Calculations on Ni6Pb3As5 (P-3m1, No. 164) with r2SCAN meta-GGA yield a magnetic moment per atom of 0.00 μB/atom.
Calculations on a neutral Cd vacancy in Li18Cd11Sn9SbHS39 (P1) (Cd-rich) with r2SCAN meta-GGA yield a defect formation energy of 0.88 eV.
Calculations on LiRe2Al(111) surface (F-43m, No. 216) with r2SCAN meta-GGA yield a γ_surf of 2.28 J m-2.
Calculations on FePtP6 (P2/c) with r2SCAN meta-GGA yield a density of 6.08 g/cc, a decomposition energy (negative if stable) of 135 meV atom⁻¹ and a cohesive energy of 4.22 eV/atom.
Calculations on stage-1 KC8 with r2SCAN meta-GGA yield a magnetic moment per atom of 0.00 μB/atom.
Calculations on Ca4(CN2)N2(100) surface (Pnma, No. 62) with r2SCAN meta-GGA yield a r2SCAN molecular adsorption energy of CH4 of -0.16 eV.
Calculations on MgHf4Nb6Sn4C8 (P2/m, No. 10) (compare: mixture) with DFT (PBEsol) yield a GGA-PBEsol bandgap Eg of 0.00 eV.
Calculations on AgBe4SbO7 (P63mc, No. 186) with r2SCAN meta-GGA yield a magnetic moment per atom of 0.00 μB/atom.
With r2SCAN meta-GGA, we obtain for the (110) surface of NiAl3 (Cmcm) (no spin) a WF of 4.25 eV.
Calculations on the (10-12) surface of MgHf2N3 (P-3m1) (slab: large) with BEEF-vdW, on RPBE's structures yield an E_ads(H) from BEEF-vdW of -0.40 eV.
With r2SCAN meta-GGA, we obtain for the (101) surface of GeO2 (C2/c) a valence band maximum below the vacuum level of 8.42 eV.
Calculations on Ca3BiI3 (I4132, No. 214) with r2SCAN+rVV10 yield a compression modulus of 22 GPa.